compound	symmetry	method	result	experiment
C15H17F2NO	P-1	r2SCAN+rVV10	N NQCC (absolute value) 5.90 MHz; N NQR frequency ν$_{NQR}$ (highest line) 4.48 MHz	-
AuSbO$_3$	C2/m, #12	r²SCAN	bulk modulus B 77 GPa	-
LaCH	C2/m, #12	r²SCAN	absorption cross section per particle volume (C$_{abs}$/V) for a small sphere immersed in water, 400 to 700 nm 34 μm²/μm³; absorption cross section per particle volume (C$_{abs}$/V) for a small sphere immersed in water, 700 to 1350 nm 11 μm²/μm³	-
Mg$_4$Pt$_2$In$_3$	C2/m, #12	r²SCAN	density of states at the Fermi level with spin-orbit coupling 0.25 per eV per atom	-
Rb$_3$AsO$_3$S	P2$_1$/m, #11	r²SCAN	electron density-of-states effective mass 0.44 m_e; electron effective density of states (Nc) at 300 K 7.3e+18 cm^-3; CB1–CB2 separation 1.07 eV; hole effective mass m$_h$* 14 m_e; hole DOS mass m$_{dh}$ 14 m_e; effective density of states in the valence band at 300 K 1.3e+21 cm^-3	-
LaNiAuGe$_2$	I-4m2, #119	r²SCAN	mean imaginary dielectric constant ε₂ due to interband transitions at wavelengths of 800 to 2500 nm 19	-
BaSrH$_3$Br	P3m1, #156	r²SCAN	hole effective mass m$_h$* in the (001) plane 0.31 m_e; m$_h$* along c 15 m_e	-
BaRh4Se8	C2/m	r²SCAN	splitting of the top two valence bands 0.03 eV	-
Fr$_3$Co$_2$Br$_8$	R-3m, #166	r²SCAN	Curie–Weiss temperature -4.4 K	-
Y$_5$Rh$_2$Sb	I4/mcm, #140	r²SCAN	ω$_p$ 2.25 eV; square root of the mean-square Fermi velocity 2.42 ×10⁵ m/s; ρ$_0$ × λ 25.4 ×10⁻¹⁶ Ω m²; ω$_p$,min 2.19 eV; ω$_p$,max 2.34 eV; ρλ along the most favorable axis 24.3 ×10⁻¹⁶ Ω m²	-
CsLuFeO$_3$	Cmcm, #63	r2SCAN+U	formation energy per atom -2.37 eV per atom	-
Cu₃CeCs₂F₁₂	R-3m	r2SCAN+U	minimum Cu–F interatomic distance 1.90 Å; minimum Ce–F interatomic distance 2.17 Å; minimum Cs–F interatomic distance 3.24 Å	-
Li$_2$SrPbBr$_6$	R3, #146	r2SCAN + spin-orbit coupling	VB spin splitting 100 meV; conduction-band spin splitting 52 meV; k-linear conduction-band spin-splitting coefficient 0.36 eV Å	-
Nb$_3$BAs	Cmcm, #63	r²SCAN	interband contribution to ε$_2$ at 0.5 eV 64; interband contribution to ε$_2$ at 0.75 eV 56; interband contribution to ε$_2$ at 1 eV 42; interband contribution to ε$_2$ at 1.25 eV 32; interband contribution to ε$_2$ at 1.5 eV 26; interband contribution to ε$_2$ at 2 eV 22	-
YRu$_2$Zn$_{20}$	Fd-3m, #227	r²SCAN	bulk modulus B 106 GPa	-
C$_8$H$_{10}$Br$_2$N$_6$Zn	P-1, #2	r2SCAN+rVV10	zinc electric field gradient (V$_{zz}$) -1.53 ×10²¹ V/m²; asymmetry parameter of the electric field gradient at Zn 0.76; Zn NQCC (absolute value) 4.51 MHz; Zn NQR frequency ν$_{NQR}$ (highest line) 1.24 MHz	-
Cs$_2$TlHg$_2$F$_7$	I4/mmm, #139	r²SCAN	conduction-band effective mass parallel to the ab plane 0.68 m_e; electron effective mass along the c axis 1.3 m_e	-
Sc$_2$Zn$_{17}$	R-3m, #166	r²SCAN	PDOS(E$_F$) of scandium 3d orbitals per eV per atom of Sc 0.82; PDOS(E$_F$) of zinc 3d orbitals per eV per atom of Zn 0.006	-
Ba$_3$TeO$_6$	P2$_1$/c, #14	r²SCAN	O 2p PDOS per atom integrated over occupied states 5.2; barycentre of the filled part of the O 2p band referenced to the valence band edge E$_v$ -1.63 eV	-
Ca$_3$SiO$_5$	P6$_3$mc, #186	r2SCAN shifted to the HSE06 gap	refractive index in the long-wavelength limit 1.71; high-frequency dielectric constant ε$_∞$ 2.93; refractive index at a wavelength of 589 nm 1.73; birefringence in the long-wavelength limit 0.003; Δn at 589 nm 0.003; Abbe number 52	Ca3SiO5 (alite): refractive index = 1.718 (at 589 nm); Ca3SiO5 (hatrurite, R3m): size of the birefringence = 0.006 (at 589 nm, approximate value, natural mineral)
TaNi2Ir	Cmcm	r²SCAN	elastic constant C$_{11}$ 460 GPa; elastic constant C$_{12}$ 201 GPa; elastic constant C$_{13}$ 185 GPa; elastic constant C$_{22}$ 437 GPa; elastic constant C$_{23}$ 155 GPa; elastic constant C$_{33}$ 485 GPa	-
RbGd$_2$CuS$_4$	Cmcm, #63	r²SCAN	electron mass parallel to the a-axis 0.39 m_e; electron effective mass m$_e$* along the b direction 1.1 m_e; electron effective mass along the c axis 2.9 m_e	-
NbSe2Cl2	P-1	r2SCAN+rVV10	m$_e$* at 22° from a 0.60 m_e; effective electron mass at 6° to the c direction 5.8 m_e; electron effective mass at 6° from the normal to the ac plane 7.3 m_e	-
K$_2$Ce(PO$_4$)$_2$	P2$_1$/c, #14	r²SCAN	P 3p PDOS per atom integrated over occupied states 1.0; barycentre of the filled part of the P 3p band referenced to the valence band edge E$_v$ -4.56 eV; O 2p PDOS per atom integrated over occupied states 5.0; barycentre of the filled part of the O 2p band referenced to the valence band edge E$_v$ -2.22 eV	-
TlPbCo$_2$Br$_8$	R-3, #148	r2SCAN+U+rVV10	formation energy per atom -0.67 eV per atom	-
double perovskite Ba$_2$LuRuO$_6$	-	r²SCAN	energy separation to the next valence band of the same spin 0.23 eV	-
Rb$_3$SrCd$_2$F$_9$	P-3m1, #164	r²SCAN	conduction-band effective mass parallel to the ab plane 0.50 m_e; electron effective mass along the c axis 0.57 m_e	-
Pd$_6$Ge$_2$Sb	P-62m, #189	r²SCAN	bulk modulus B 148 GPa	-
Sr$_2$SnGeSe$_4$	P2/m, #10	r2SCAN+rVV10	splitting of the top two valence bands 0.72 eV	-
La$_2$PdCu$_3$	Pmm2, #25	r²SCAN	PDOS(E$_F$) of lanthanum 5d orbitals per eV per atom of La 1.16; PDOS(E$_F$) of lanthanum 4f orbitals per eV per atom of La 0.11; PDOS(E$_F$) of palladium 4d orbitals per eV per atom of Pd 0.14; PDOS(E$_F$) of copper 3d orbitals per eV per atom of Cu 0.082	-
CaAgF$_5$	P-1, #2	r2SCAN shifted to the HSE06 gap	589 nm refractive index along an indicatrix axis inclined at 45° to a 1.51; refractive index at 589 nm at 41° to the c axis 1.80; n(589 nm) at 41° from the b axis 1.95	-
Ca$_6$Rh$_5$O$_{15}$	R32, #155	r²SCAN	energy separation to the next valence band of the same spin 0.15 eV	-